Simulation summary

Calculations on Co(0001) with adsorbed PF2 with rev-vdW-DF2 (remark: this method missed its lab check) yield a formation energy referenced to gas-phase HF, PH3 and H2 of -2.34 eV.
With r2SCAN with semicore states, we obtain for an O atom (bonded to 1 In and 2 Ga at 1.84 to 2.12 Å) in amorphous InGaZnO4 quenched at 270 K/ps (quenched structure 3, no defects) (remark: such values missed their lab check; a learned potential made the glass) an oxygen-17 quadrupolar coupling C_Q of 5.13 MHz.
With r²SCAN, we obtain for a Zn atom (bonded to 4 O at 1.91 to 2.01 Å) in a-In–Ga–Zn–O with cation ratio In:Ga:Zn = 2:1:1 (quenched structure 3, no defects) (remark: such values missed their lab check; a learned potential made the glass) a ⁶⁷Zn quadrupolar coupling constant C_Q of -17.2 MHz and an electric-field-gradient (EFG) asymmetry η of 0.70.
Calculations on a single Ru adatom on bare C54-TiSi2(001) with RPBE (remark: the same calculation in r2SCAN+rVV10 missed its lab check on barriers; the adatom is metastable, as it's lower once it enters or rearranges the surface; it may sink or react before it hops; probably depends on the cell's size; the thin slab distorts; the surface is metastable, as it has a lower form) yield a hopping barrier along the easiest diffusion direction of 0.488 eV and a hopping diffusion barrier along the second easiest direction of 0.538 eV.